Calculated properties

compound & case & method & remark & 2D density of Pb(film)···Sr(electrode) close contacts [per nm²] & d$_{min}$(Pb_film–Sr_electrode) [angstrom] & average Pb(film)–Sr(electrode) bond length [angstrom] \\
\hline
short-circuited thin-film capacitor of (001)-oriented P4mm BaTiO$_3$ contacted by the RuO$_2$ planes of two SrRuO$_3$(001) electrodes & 17 cation planes thick, ending in BaO, cubic perovskite SrRuO3 strained to fit the film, abrupt single-domain model, with Pb in place of all the outermost cations at its top interface, polarized toward the top interface, at the interface that the polarization points toward & r²SCAN+rVV10 & not checked against measurements & 6.4 & 3.89 & 3.89 \\
short-circuited thin-film capacitor of (001)-oriented P4mm PbTiO$_3$ contacted by the RuO$_2$ planes of two SrRuO$_3$(001) electrodes & 9 cation planes thick, ending in PbO, cubic perovskite SrRuO3 strained to fit the film, abrupt single-domain model, at the interface that the polarization points toward & r²SCAN+rVV10 & not checked against measurements & 6.6 & 3.96 & 3.96 \\